orthorhombic CeThOsIr [No. 38] / r2SCAN / net moment 0.00 μB/atom